Crystal, Symmetry, Case, Method, Remark, Result
alpha-alumina, R-3c, "Y_Al–Ca_Al complex, lowest-energy configuration for each charge state", r²SCAN, not checked against measurements, V_rel (q = 0) 24.1 Å^3
AlSb (F-43m) at a substitutional C doping level of 2.7×10²⁰ cm⁻³ (Al-site dopant fraction x = 1.56%), -, "periodic dopant array, charge state q = 0, cell fixed to the undoped r2SCAN+rVV10 lattice, no SOC", r²SCAN, not checked against measurements, "conduction valley offset ΔE_L from the band edge (undoped host) 0.229 eV; change in L-valley energy upon doping, measured from the conduction band edge 0.000 eV; CBM-referenced Gamma-valley energy of the dopant-free host 0.626 eV; Γ-valley energy relative to the conduction band edge (doped minus undoped) 0.009 eV"
"monoclinic (P21/c) Hf0.5Zr0.5O2 with Gd on 6.25% of the cation sites, Si on 3.12% of the cation sites and compensating vacancies on 1.56% of the O sites", -, "stress-free, one quasi-random Zr15Hf14Gd2SiO63 cell", DFT-LDA, -, direction-averaged clamped-strain static permittivity 18.1; lowest principal static dielectric constant at constant strain 15.2; intermediate principal clamped static permittivity ε^S 18.6; greatest principal value of the static relative permittivity tensor at zero strain change 20.4
CH3C(CH2)CH3* → CH3C(CH2)CH2* + H* on Al/Cu-terminated θ-CuAl2(101), -, -, rev-vdW-DF2, not checked against measurements; the surface itself rearranges, reaction energy at infinite separation of the adsorbed species -0.01 eV
the transition state of the gas-phase ligand exchange IrH3F3 + SiH4 → IrH4F2 + SiH3F, -, "quartet path, step 1 of 2", ωB97X-D3(BJ), -, distance between the Ir and F atoms whose bond is broken in the reaction 2.23 Å; MBO(Ir–F) for the bond broken during the reaction 0.17; distance between the Si and H atoms whose bond is broken in the reaction 1.55 Å; MBO(Si–H) for the bond broken during the reaction 0.75; r_Ir–H (bond formed during the reaction) 3.51 Å; MBO(Ir–H) for the bond formed during the reaction 0.00
bimolecular gas-phase abstraction step O + SiH2I2 → SiHI2 + OH, -, -, ωB97X-D3(BJ), -, "ΔS_r(T = 298 K, P = 1 bar) 31.8 J/(mol K); vibrational zero-point term in Δ_rH -2.1 kJ/mol"
interstitial O near the interface of HfSiO4 on Si(001), -, "0.8 Å into the Si from interface 2, the lower (001) face of Si against HfSiO4, bonded to 2 Si at charge 0, bonded to 1 Hf + 1 Si at charge -2", HISS, one site in one model; one charge is only metastable; includes a wider rearrangement of the stack; the defect moves or rebonds away from this site; its depth differs with its charge; the same calculation in HSE06 missed its lab check, 0/-2 trap level above the silicon valence band edge 1.50 eV
β-ZrF4(100) slab with one ZrF4 unit added, -, "ligand transfer F* + Si(CH3)4 → CH3* + SiF(CH3)3, which hands CH3 to the added Zr atom (originally bonded to 6 F), 1.54 nm² supercell", HSE06-D3(BJ)//r2SCAN+rVV10, r2SCAN+rVV10 missed its lab check on barriers; a lower path may exist, "activation energy from the adsorbed state 1.54 eV; relative energy of the transition state, with the separated reactants as zero 1.08 eV; reverse activation energy from the adsorbed products 1.24 eV; E_a,overall (largest rise from any state to a later one, incl. desorption) 1.54 eV"
IGZO, -, "primary O recoil, layered, Ga/Zn-ordered structure, axes b < a < c, bonded to 3 In and 1 Zn, 182-atom cell at 0 K, kicked about 3° off [010], 43° from pointing at a bonded neighbour, on a line that passes 0.2 Å from the O atom 3.3 Å ahead", r2SCAN molecular dynamics, "this method missed its lab check in oxides; may be off, as a trajectory didn't conserve energy well; may depend on the k-points and the cell's size; from the kinematics of one head-on collision with a free atom", threshold H ion energy for any lasting displacement damage 61.4 eV; threshold He ion energy for any lasting displacement damage 21.4 eV; threshold B ion energy for any lasting displacement damage 14.2 eV; threshold F ion energy for any lasting displacement damage 13.8 eV; threshold Ar ion energy for any lasting displacement damage 16.8 eV; threshold As ion energy for any lasting displacement damage 23.6 eV
SiMe3(NHSiMe3) adsorbed on bare Ti(0001), -, associative (non-dissociative) adsorption at 0.84 nm⁻², rev-vdW-DF2, "the same calculation in r2SCAN+rVV10 missed its lab check; the program warned about an electronic state; at best metastable, as a reacted form is lower in r2SCAN+rVV10", "adsorption energy, defined as E(adsorbate/surface) − E(surface) − E(free adsorbate) -0.94 eV"
trisilylamine adsorbed on α-cristobalite SiO2(101) with 4.9 F per nm², -, associative (non-dissociative) adsorption at 0.61 nm⁻², r2SCAN+rVV10, not checked against measurements, "adsorption energy, defined as E(adsorbate/surface) − E(surface) − E(free adsorbate) -0.41 eV"
bare RuO2(110) surface, -, "reaction Si2Cl6 → SiCl3* + SiCl3* (dissociative adsorption; SiCl3 = trichlorosilyl), 1.18 nm² supercell", RPBE//r2SCAN+rVV10, not checked against measurements; its electronic state is in doubt; r2SCAN+rVV10's magnetism here may be an artefact, "adsorption energy prior to reaction, negative for binding 0.31 eV; energy of reaction, from isolated reactants to product -0.40 eV; E_rxn at the most stable site found (product vs. separated reactants) -3.22 eV"
a-Ga-Zn-O (cation ratio Ga:Zn = 2:1), -, "O atom (bonded to 2 Ga and 1 Zn; 3.64 Å from the defect) at interstitial H (charge -1; as a hydroxyl; nearest metals Zn at 2.3 Å, Ga at 2.4 Å, Zn at 2.9 Å, Ga at 2.9 Å and Ga at 3.1 Å)", HSE06 on r2SCAN geometries, such values missed their lab check; a learned potential made the glass; metals trap two of the electrons; includes a lasting rearrangement of the glass, ¹⁷O quadrupolar coupling constant C_Q 5.65 MHz
sublimation of 2 HgI2(s) to Hg2I4(g), -, "layered form in space group I41/amd, primitive cell containing 8 formula units", rev-vdW-DF2, "this method missed its lab check on differences between like compounds; probably too high, as the crystal has no thermal expansion or disorder", Δ_subS at 298 K and 1 bar 213 J/(mol K)
rock salt magnesium oxide, -, "Sb_Mg, 1×10²⁰ cm⁻³ of defects in the -1 charge state, neglecting phonon-carrier scattering", HSE06 (partly with r2SCAN force constants) + T-matrix and Boltzmann transport, the same calculation in r2SCAN missed its lab check on dopants that give free carriers, average mass-only phonon-defect scattering rate at 2 THz 2.4 ns⁻¹; average mass-only phonon-defect scattering rate at 3 THz 33 ns⁻¹; average mass-only phonon-defect scattering rate at 4 THz 400 ns⁻¹; average mass-only phonon-defect scattering rate at 6 THz 68 ns⁻¹; average mass-only phonon-defect scattering rate at 8 THz 29 ns⁻¹; average mass-only phonon-defect scattering rate at 12 THz 21 ns⁻¹
clean Ru(10-10) + 4.4 O/nm², -, "recoil ejection of O from the surface, 0.92 nm² slab at 0 K, outermost O launched along the outward normal, 3 bonds to substrate Ru", r2SCAN molecular dynamics, not checked against measurements, estimated outward translational energy of the desorbed O atom after a recoil of 8.658 eV 2.46 eV
amorphous In-Ga oxide (In:Ga = 1:1), -, "O atom (neighbours Ga at 1.85 Å (which has 5 O), Ga at 1.97 Å (4 O), In at 2.17 Å (5 O), In at 2.54 Å (6 O); 2.48 Å from the defect) at an O vacancy holding two H (charge 0; as two H on metals; the missing O was bonded to 2 In and 2 Ga; nearest metals Ga at 2.2 Å, Ga at 2.2 Å, In at 2.3 Å, In at 2.8 Å and In at 3.4 Å)", HSE06 on r2SCAN geometries, "such values missed their lab check; a learned potential made the glass; the sign means little, as η is near 1", ¹⁷O quadrupolar coupling constant C_Q -1.98 MHz; quadrupolar asymmetry 0.96
zinc blende gallium arsenide, F-43m, "Ga_As–B_Ga complex, charge -1, spin 1/2, about Cs symmetry, nucleus: Ga with 4 As at 2.46 to 2.47 Å, 6.21 Å from the atom with the most spin, mean of 2 alike", HSE, -, local spin population from Voronoi analysis 0.024 electrons; l = 0 projected spin population in the atom's PAW sphere 0.004 electrons; atomic p spin population ρ_p (PAW sphere) 0.015 electrons; d-projected spin magnetization within the atom's PAW sphere 0.003 electrons
aqueous-phase Si–O bond scission in the SiO2 cluster model Si(OH)F2-OSi(OH)3 by HO2⁻ without O–O cleavage in the anion, -, "microsolvated by 3 extra waters, 1 mol/L etchant, associative route", LC-ωPBE-D3(BJ)/SMD//B3LYP-D4, this method missed its lab check, "ΔG of the reactant complex vs. separated reactants (25 °C) -44.2 kJ/mol; activation free energy ΔG‡ from the isolated reactants to TS1 at 25 °C (H transfer with formation of the Si-O bond) -3.2 kJ/mol; ΔG(INT1, adduct) at 25 °C relative to separated reactants -43.1 kJ/mol; ΔG(separated reactants → transition state 2) for forming the Si–O bond at 25 °C -3.2 kJ/mol; relative Gibbs energy of the adduct INT2 (25 °C, separated reactants as zero) -12.8 kJ/mol; free energy at 25 °C of the third activated complex (3 hydrogen transfers) with the separated reactants taken as zero 16.0 kJ/mol"
m-hafnium oxide, -, "H_i–Nb_Hf complex, lowest-energy configuration for each charge state", r²SCAN, not checked against measurements, "acceptor ionization energy (0/−) 3.59 eV; d(E_T − E_V)/dp, 0/-1 level 24 meV/GPa; pressure coefficient of the energy separation from the (0/-1) level up to the CBM -18 meV/GPa"
hexagonal gallium nitride, -, "Sn_Ga–S_N complex, N↑ − N↓ equivalent to 0 μB at q = +2 and 1 μB at q = +1, higher-lying local minimum at q = +2", r²SCAN, the pair isn't bound at some charges; such values missed their lab check, "ΔE_rel at q = +2, initial geometry q = +1 0.78 eV; electron–phonon coupling strength (Huang–Rhys factor) in charge state +2, from the geometry of charge state +1 28; effective vibrational quantum ħΩ at charge +2 along the generalized coordinate Q between charge states +2 and +1 24 meV; effective vibrational quantum ħΩ at charge +1 along the generalized coordinate Q between charge states +2 and +1 21 meV; PL FWHM (0 K, hole capture, initial charge +1) 0.41 eV"
bare Cu2O(111) surface, -, "Cl atom (bonded to Cu of the surface) of reacted Si(nPr)Cl3 (split into C3H7Cl2Si (on Cu and O) and Cl (on Cu)), coverage = 0.81/nm2", PBEsol ΔSCF on r2SCAN+rVV10 geometries, "its lab check passed, but had no case like this; another termination may be more stable; the surface is metastable, as it has a lower form; includes a rearrangement of the slab; other products may be lower", "Cl 2p3/2 core-level binding energy (CLBE, from the surface's pre-adsorption vacuum level, aligned to one measured peak) 203.20 eV"
C2H5 adsorbed on Mo(110) precovered with 2.3 acac per nm², -, "1.75 nm² cell, acac: acetylacetonate", optB88-vdW//rev-vdW-DF2, the same calculation in rev-vdW-DF2 missed its lab check on clean surfaces; the layer has a lower arrangement that the search missed; the clean surface's cell may differ in width, adsorption energy penalty vs. the clean surface (positive = weaker binding) 0.38 eV
interstitial Cl in the subsurface region of the Si-terminated C49 TiSi2(021) surface, -, "axes a < c < b, 1.2 Cl atoms/nm², most stable site 2.37 to 4.73 Å deep", rev-vdW-DF2, "the real surface would probably be partly covered by its own adatoms; metastable, as a structure with a displaced host atom lies over 1 eV lower", wavenumber ν̃ of the lowest of three localised chlorine vibrations in a static lattice 315 cm⁻¹; middle of the three vibrational frequencies of Cl (host atoms fixed) 367 cm⁻¹; highest of the three vibrational frequencies of Cl (host atoms fixed) 406 cm⁻¹